First-principles data

delafossite AgScO2 (R-3m) by PBEsol -> formation energy -2.3 eV atom⁻¹
HfTiCu (#129), (110) in-plane biaxial strain of +0.75% by PBEsol -> average volume per atom 17 Å^3/atom
β-beryllium oxide, uniaxial strain ∥ [100]: -3%, transverse dimensions constant by LDA -> reciprocal of the direction-averaged inverse hole effective mass 2.250 m_0
MgHfTe2 (#194) by mBEEF -> DOS near EF (about ±0.2 eV) 0.028 states/eV per atom
BaTi2AlO6 (#8) by optB88-vdW -> maximum atom-resolved spin moment 0.681 μB
FeCoMn (#62), uniaxial strain ∥ [010]: +2%, transverse dimensions constant by HSE06 -> DOS near EF (about ±0.4 eV) 0.641 states/eV per atom, elastic strain energy 7.118 meV/atom, uniaxial stress σ (positive in tension) 11.44 GPa
BaAu2HfTe4 (#23) by HSE06 -> density ρ 7.201 g/cm3, average nearest-neighbor distance ⟨dNN⟩ 2.762 Å, lattice constant a 6.954 Å, b 8.953 Å, unit cell dimension c 9.038 Å, mean distance between the tellurium site and the 2 closest atoms 2.681 Å
aluminum arsenate (#20) by r2SCAN -> transverse wave speed cT in a polycrystalline solid 2.873 km s⁻¹, Debye temperature from elastic wave velocities 373.5 K
MnAu6Li (#12), in the MnAu6Zn lattice by WC -> magnetic moment 0.6 μB per atom
MnBiO4 (I41/amd), spins 90° spiral by PBEsol -> maximum atom-resolved spin moment 1.609 μB, energy relative to the ferromagnetically initialized state 6.505 meV per Mn atom
C15 CaIr2 (Fd-3m) by LDA -> average volume per atom 17 Å^3/atom
TaMoCo4 (#164) by HSE06 (remark: doubtful) -> average volume per atom 13 Å^3/atom
ScPd5Sb (P4/mmm) by MS-PBEl (remark: doubtful: it includes the strain energy of another functional's geometry) -> formation energy -0.7 eV atom⁻¹
SbSe (#44), (010) in-plane biaxial strain of -3% by r²SCAN+D3(BJ) -> DOS near EF (about ±0.2 eV) 0.068 states/eV per atom, elastic strain energy 21.69 meV/atom, average in-plane normal stress (+ tensile, − compressive) -4.427 GPa
Ba4MnCuSi6 (#42) by PBEsol (remark: not the ground state) -> DOS near EF (about ±0.4 eV) 0.563 states/eV per atom, spin polarization near EF -24.36 %, Voigt–Reuss–Hill shear modulus 38.68 GPa, Young's modulus E in the Hill approximation 94.39 GPa, maximum atom-resolved spin moment 3.419 μB, Poisson's ratio (Hill) 0.220
Mg2La2Sb2N (#139) by r2SCAN -> lattice constant a 4.578 Å, unit cell dimension c 16.14 Å, density ρ 5.734 g/cm3, average nearest-neighbor distance ⟨dNN⟩ 2.576 Å